formula  space group  case  theory  remark  result
one sodium atom on an unsupported 1H-phase MoSe<sub>2</sub> monolayer with one selenium vacancy on the upper side  -  adsorption from the upper side, 80 sheet atoms per supercell  HSE06+rVV10 on r2SCAN+rVV10 geometries  -  HOMO energy referenced to vacuum at the atom-bearing face -5.05 eV; E<sub>LUMO</sub> vs. vacuum level on the side with the atom -3.84 eV
gaseous SiClBr2I  -  name: dibromochloroiodosilane  binary-encounter-Bethe (BEB) theory on Hartree-Fock orbitals with an ωB97M-V threshold  not checked against measurements  electron-impact TICS at 10 eV 0.0102 Å²; electron-impact TICS at 12 eV 0.853 Å²; electron-impact TICS at 15 eV 3.51 Å²; electron-impact TICS at 20 eV 8.27 Å²; electron-impact TICS at 30 eV 13.9 Å²; electron-impact TICS at 50 eV 17.8 Å²
clean Mo(110)  -  C atom (bonded to H, 2 C and Co, and to 2 Mo of the surface) of intact adsorbed CoCp2, areal coverage of 0.89 per square nanometer  r2SCAN+rVV10  partly dissociated, with a bond stretched by over 18%  height above the topmost non-hydrogen atom of the adsorbate-free surface 1.9 angstrom
antipolar orthorhombic HfO<sub>2</sub> (space group Pbca) in which gadolinium and silicon substitute for 6.25% and 3.12% of the cations, respectively, and 1.56% of the oxygen sites are left empty to compensate  -  zero pressure, one Hf<sub>29</sub>Gd<sub>2</sub>SiO<sub>63</sub> SQS  r2SCAN+rVV10  -  effective number of nearest neighbors of Gd 6.8; mean interatomic distance from Gd to its bonded neighbors 2.298 angstrom; effective number of nearest neighbors of Hf 6.7; mean interatomic distance from Hf to its bonded neighbors 2.128 angstrom; effective number of nearest neighbors of Si 4.0; mean interatomic distance from Si to its bonded neighbors 1.687 angstrom
Te-doped m-ZrO<sub>2</sub> (P21/c), 3.12 cat% Te  -  zero pressure, one Zr<sub>31</sub>TeO<sub>64</sub> SQS  r2SCAN+rVV10  -  effective number of nearest neighbors of Te 4.1; mean interatomic distance from Te to its bonded neighbors 2.031 angstrom; effective number of nearest neighbors of Zr 6.7; mean interatomic distance from Zr to its bonded neighbors 2.143 angstrom; effective number of nearest neighbors of O 3.4; mean interatomic distance from O to its bonded neighbors 2.142 angstrom
amorphous indium gallium zinc oxide with an atomic ratio of In:Ga:Zn = 3:1:1  -  O atom (bonded to 4 In; 2.91 Å from the defect) at an O vacancy holding one H (charge +1; as H on metal; the missing O was bonded to 3 In; nearest metals In at 2.1 Å, In at 2.1 Å, In at 2.1 Å, Ga at 3.5 Å and In at 3.8 Å)  LAK on r2SCAN geometries  such values missed their lab check; a learned potential made the glass  C_Q(¹⁷O) -1.41 MHz
gas-phase reaction SiH3(SiCl3) → SiH3 + SiCl3  -  -  a collision-limit estimate on PBE0-D3(BJ)  not checked against measurements  upper limit of log10 k∞ (k∞ in s⁻¹) at 200 °C -16.0; upper limit of log10 k∞ (k∞ in s⁻¹) at 300 °C -10.0; upper limit of log10 k∞ (k∞ in s⁻¹) at 400 °C -5.8
hydrogen interstitial (H_i) in low-density amorphous InGaZnO<sub>4</sub>, density 5.53 g/cc  -  structure 4, 168 atoms per cell  r2SCAN + transition-state theory  a learned potential made the glass; not checked against measurements  ratio of proton to deuteron diffusivity at 100 °C 2.0; ratio of proton to deuteron diffusivity at 200 °C 1.7; ratio of proton to deuteron diffusivity at 300 °C 1.5; ratio of proton to deuteron diffusivity at 400 °C 1.4
Si dangling bond (backed by three C) with added H near the interface of nitrided SiO2 on the polar faces of 4H-SiC  -  0.7 Å into the 4H-SiC from interface 1, the Si face, (0001), of 4H-SiC against nitrided SiO2  HSE06  one site in one model; a lower structure may be missing; this method missed its lab check  energy of the passivation reaction with atoms taken from or returned to H<sub>2</sub> molecules, for a Fermi level in the middle of the 4H-SiC band gap (negative when exothermic) -1.59 eV
IF<sub>7</sub> → IF<sub>6</sub> + F (gas phase)  -  -  ωB97M-V//ωB97X-D3(BJ)  not checked against measurements; unsure, as CCSD(T) disagrees  ΔE<sub>diss</sub>(0 K) 1.50 eV
reaction in water in which the HO<sub>2</sub>⁻ anion oxidizes the Ge–H bond of the Ge cluster model Ge(GeH<sub>3</sub>)(OH)<sub>2</sub>-H  -  extra explicit H2O: 3, etchant: 1 mol/L, reaction type: multistep oxidation  LC-ωPBE-D3(BJ)/SMD//B3LYP-D4  this method missed its lab check  Gibbs free energy of the reactant complex relative to the separated reactants at 25 °C 10.1 kJ mol⁻¹; Gibbs energy of activation for TS1 measured from the separated reactants (Ge-O formation and H transfer, 25 °C) 31.3 kJ mol⁻¹; ΔG of the adduct intermediate with respect to the separate reactants at 25 °C 25.6 kJ mol⁻¹; relative free energy ΔG of transition state 2 (H–O formation with rupture of Ge–H and O–O) at 25 °C with the separated reactants taken as zero 131.8 kJ mol⁻¹; ΔG of the product complex vs. separated reactants (25 °C) -369.7 kJ mol⁻¹
gas-phase reaction Bi(SH)3 → Bi(SH)2 + SH  -  -  CCSD(T)//PBE0-D3(BJ)  not checked against measurements  bond dissociation enthalpy at 298 K 221.0 kJ mol⁻¹
amorphous In-Zn oxide (In:Zn = 1:5)  -  O atom (bonded to 1 In and 3 Zn; 3.99 Å from the defect) at interstitial H (charge -1; as a hydroxyl; nearest metals In at 2.3 Å, Zn at 2.4 Å, Zn at 2.5 Å, Zn at 2.5 Å and Zn at 2.6 Å)  r2SCAN  such values missed their lab check; a learned potential made the glass; metals trap two of the electrons, and in HSE06 such forms are almost never as stable as charge +1; the sign means little, as η is near 1  C_Q(¹⁷O) 1.99 MHz; asymmetry parameter η of the electric field gradient tensor 0.93
antipolar orthorhombic (Pbca) HfO2 with Gd on 12.5% of the cation sites, Ge on 6.25% of the cation sites and compensating vacancies on 3.12% of the O sites  -  stress-free, one quasi-random Hf26Gd4Ge2O62 cell  r2SCAN  not checked against measurements; a more distorted form of the stress-free antipolar phase is lower  shortest edge length of the pseudo-cubic unit cell 5.051 angstrom; intermediate edge length of the pseudocubic cell 5.120 angstrom; longest pseudocubic lattice constant 5.245 angstrom
t-Hf<sub>0.5</sub>Zr<sub>0.5</sub>O<sub>2</sub>:Ca (P42/nmc) with 3.12% Ca on the cation sublattice and 1.56% charge-compensating V_O on the O sublattice  -  epitaxially strained to the (111) plane of the polar phase at -3% biaxial strain, in its own lowest-energy orientation, single Zr<sub>16</sub>Hf<sub>15</sub>CaO<sub>63</sub> SQS  LDA  not checked against measurements; the tetragonal cell is distorted, and is tetragonal only on average  mean optical dielectric constant 5.12
ordered Hf<sub>0.5</sub>Zr<sub>0.5</sub>O<sub>2</sub>  Pc  scandium-hydrogen pair (Sc<sub>Hf</sub>–H<sub>i</sub>), polar orthorhombic phase, Hf and Zr in alternate (001) planes, charge -2, C1 symmetry, local vibrational mode: the 3rd highest of 3  PBEsol at r2SCAN's lattice  -  mode frequency (harmonic) 1024 cm^-1
α-Al<sub>2</sub>O<sub>3</sub>(0001), hydroxylated, 15.3 bridging OH groups/nm²  -  reaction O-H* + RuCp2 → O-Ru(C5H5)* + CpH (first ligand exchange), surface cell area 1.37 nm²  HSE06-D3(BJ)//r2SCAN+rVV10  r2SCAN+rVV10 missed its lab check on barriers; a lower path may exist; includes a rearrangement after desorption  max(E<sub>j</sub> − E<sub>i</sub>) over all states i and later states j of the reaction path, including the desorbed state 3.77 eV
Σ3 (55-1)/(117)[1-10] asymmetric tilt grain boundary in rock-salt HfN  -  -  PBEsol with spin–orbit coupling + Landauer transport  the same calculation in r2SCAN missed its lab check on pure metals' clean boundaries  RA 1.79 fΩ m²; ⟨R⟩ for electrons impinging from the (55-1) grain 67.4 %; ⟨R⟩ for electrons impinging from the (117) grain 64.9 %; specific Landauer conductance (per unit area) 0.3691 ×10¹⁵ S/m²
OH-terminated amorphous SiO<sub>2</sub> (4.1 OH nm⁻²)  -  reaction SiMe2(nBu)(NMe2) → SiC8H21N(H)* (in which the surface's O-H bond parts, with what it took from the surface in brackets; SiMe2(nBu)(NMe2) = butyl(dimethylamino)dimethylsilane), 1.45 nm² slab cell, gas phase at 10 Pa  transition-state theory on optB88-vdW//r2SCAN+rVV10  r2SCAN+rVV10 missed its lab check on sticking probabilities; one patch of a glass that a learned potential made; the product can fall back, so it assumes a further step that takes 1 s; the saddle may be that of another motion; the slab has a lower form  log10(r<sub>net</sub> / s⁻¹) per site at 150 °C, competing reactions neglected 2.7; log10(r<sub>net</sub> / s⁻¹) per site at 250 °C, competing reactions neglected 0.3; log10(r<sub>net</sub> / s⁻¹) per site at 350 °C, competing reactions neglected -2.4; log10(r<sub>net</sub> / s⁻¹) per site at 450 °C, competing reactions neglected -4.3
amorphous Ta2O5 with 4.7 OH per nm²  -  reaction O-H* + MoO2Cl2 → O-MoO2Cl* + HCl at a full inhibitor layer of ethanol (bound by EtOH + OH* → C2H5O* + H2O; 4.7 per nm²), less one molecule per cell,, 1.27 nm² cell  HSE06-D3(BJ)//r2SCAN+rVV10  not checked against measurements; one patch of a glass that a learned potential made; the slab has a lower form  ΔE, separated reactants → separated products 0.02 eV
columbium (Nb)  Im-3m  free-standing 0.48 nm thick (111) film, 5-layer slab at 300 K, current in the [1-21] direction  PBEsol + non-self-consistent spin-orbit coupling on rescaled r2SCAN geometries  not checked against measurements  ballistic conductance normalised to width 4.05 G₀/nm; specific ballistic conductance G<sub>b</sub>/A 0.662 ×10¹⁵ S/m²; ballistic conductance per unit area normalised by its bulk value 0.344; conductivity normalised by its bulk value at the same constant τ 0.196
gas-phase dissociative electron attachment e⁻ + RhCp(PF3) → RhCp + PF3⁻  -  -  r2SCAN-D4//ωB97X-D3(BJ)  not checked against measurements; a ground state's spin is unsure  thermochemical threshold E<sub>th</sub>(0 K) 2.34 eV
reaction H<sub>3</sub>PO<sub>4</sub> + Si(OH)<sub>3</sub>(OSiH<sub>3</sub>) → Si(OH)<sub>3</sub>(OP(O)(OH)<sub>2</sub>) + SiH<sub>3</sub>(OH) in aqueous solution  -  undissociated species, c = 1 mol/L, pure H2O as implicit solvent only  ωB97M-V/C-PCM//B3LYP-D4  checked against only a few measurements  ΔG of reaction (25 °C) 11.0 kJ mol⁻¹
diamond cubic elemental silicon  Fd-3m  zinc-lithium pair (Zn<sub>Si</sub>–Li<sub>i</sub>), ground-state configuration in each charge state  HSE06  -  lowest principal elastic dipole moment at charge 0 (positive sign: defect expands the lattice) 0.1 eV; median of the three elastic dipole tensor eigenvalues for the defect with charge 0 (positive when the crystal tends to expand) 6.9 eV; P<sub>1</sub> in the 0 charge state (elastic dipole principal values ordered P<sub>1</sub> ≥ P<sub>2</sub> ≥ P<sub>3</sub>, positive for dilatation of the crystal) 8.3 eV
SiCH₂CHCH₂* on Si-terminated PtSi(011) (setting with b < a < c)  -  -  rev-vdW-DF2  -  Bader charge on the adsorbate (net) -0.53 e; adsorption-induced work function change at a coverage of one adsorbate per 1.58 nm² -0.55 eV; upper end of the adsorbate's harmonic vibrational spectrum 2988 cm^-1
Ta(HF)NF<sub>3</sub>* → TaNF<sub>3</sub>* + HF* on TaN(10-11) (ε phase, N-term.)  -  -  RPBE//rev-vdW-DF2  freeing the products takes more than this barrier; only an estimate, as no saddle converged; a reactant or product has no intact minimum; further bonds break past the saddle  activation barrier relative to the adsorbed reactant 0.04 eV
CpH adsorbed on Ru(0001), with a full layer of H in fcc hollows  -  coverage 0.99 per nm², intact  vdW-DF2  not checked against measurements  energy of adsorption, negative when adsorption is favorable -0.41 eV
reaction 10/3 NbSi2(s) + NbCp(CO)4(g) → 2 SiO2(s) + 13/3 NbC(s) + 14/3 SiC(s) + 5/2 H2(g)  -  -  RPBE//rev-vdW-DF2  this method missed its lab check, putting depositions too far uphill  electronic energy of reaction -9.49 eV; free energy change of the reaction at 200 °C, 1 bar of each gas -9.80 eV; free energy change of the reaction at 300 °C, 1 bar of each gas -9.73 eV; free energy change of the reaction at 400 °C, 1 bar of each gas -9.67 eV
single F atom inserted into amorphous Ta<sub>2</sub>N  -  before zero-point correction, for one supercell, atom in its lowest-energy position 2.14 Å, 2.16 Å and 2.21 Å from three nearby Ta atoms  r2SCAN  not checked against measurements; a cell of the glass isn't fully settled; a most stable site has a host atom moved to another place, and a lower one may have been missed; a learned potential made the glass  E<sub>sol</sub> (most stable site, per atom, vs. F<sub>2</sub> gas) -4.34 eV
antipolar orthorhombic (Pbca) HfO2 with Zr on 25% of the cation sites, with the dopants filling adjacent cation planes in turn, normal to the polar phase's c axis  -  fully relaxed Hf<sub>24</sub>Zr<sub>8</sub>O<sub>64</sub> supercell  LDA  not checked against measurements  energy difference from the polar Pca2_1 phase, E − E(Pca2_1) -17.2 meV per formula unit
gaseous GaMe2(CF3)  -  -  PBE0-D3(BJ)  -  μ 3.22 D; E<sub>HOMO</sub> -8.05 eV; theoretical HOMO–LUMO gap 6.70 eV; ZPE 222.3 kJ mol⁻¹; standard-state entropy at 298 K 435 J/(mol K); harmonic IR peak position of the most intense band 1066 cm^-1
CHCHCH on the Ni/Si-terminated NiSi(111) surface at an initial Si adatom coverage of 13.0 nm⁻²  -  1.16 nm² surface supercell  RPBE//rev-vdW-DF2  the same calculation in rev-vdW-DF2 missed its lab check on clean surfaces  ΔE<sub>form</sub> (ref. CH<sub>4</sub>(g) and H<sub>2</sub>(g)) 3.70 eV; adsorption energy relative to that on the clean surface (positive = destabilized) 0.35 eV